a-Si₂N₂O with NH₂, OH and NH surface densities of 1.7, 3.4 and 3.4 nm⁻², reaction O-H* + B2H6 → O-BH2* + BH3* + H2 (with further changes of bonds), 1.18 nm² of surface per supercell
functional: ωB97M-V//r²SCAN+rVV10
remark: not checked against measurements; its edge-sharing tetrahedra may be unusually reactive; one patch of a glass that a learned potential made; other bonds change too; the gaseous product is hardly bound there; the slab has a lower form
E(adsorbed products) − E(separated reactants): -0.23 eV

Mo(110) with 0.9 Cl per nm² on its terrace, etch step *MoO2Cl + *Cl → MoO2Cl2(g) (the Mo is an adatom, and takes Cl from the terrace), 1.12 nm² cell
functional: rev-vdW-DF2//r²SCAN+rVV10
remark: not checked against measurements
E_rxn to the isolated products: 5.43 eV
ΔE_rxn before desorption of the products: 0.61 eV
E_des of the gaseous product: 4.82 eV
E_rxn to the adsorbed product (lowest-energy configuration found): 0.44 eV
ΔE_des of the volatile product from its most stable adsorbed configuration located: 4.99 eV